Formula & Space group & Case & Functional & Remark & Result \\
\hline
zinc-blende InP & F-43m & B on In's site next to interstitial H, charge +1, atom: P with 1 B at 1.96 Å and 3 In at 2.64 to 2.66 Å, 2.0 Å from the defect & PBEsol ΔSCF on r²SCAN geometries & such values missed their lab check, which had only other elements; one k-point can split like atoms by about 0.3 eV & P 2p core-level shift relative to the perfect crystal 0.66 eV \\
diamond-cubic Ge & Fd$\bar{3}$m & P-S pair (P$_{Ge}$–S$_{Ge}$), at the measured lattice, charge +1, atom: P with 3 Ge at 2.34 to 2.35 Å, part of the defect & PBEsol ΔSCF on r²SCAN geometries & such values missed their lab check, which had only other elements; one k-point can split like atoms by about 0.3 eV; less sure, as charge may have moved towards the hole & P 2p BE shift referenced to the phosphorus-on-germanium defect with charge +1 -1.02 eV \\
zinc-blende GaP & F-43m & Cd on Ga's site next to O on P's site, charge 0, atom: P with 3 Ga at 2.32 to 2.35 Å and 1 Cd at 2.50 Å, 2.5 Å from the defect & PBEsol ΔSCF on r²SCAN geometries & such values missed their lab check, which had only other elements; one k-point can split like atoms by about 0.3 eV & P 2p core-level shift relative to the perfect crystal -0.34 eV \\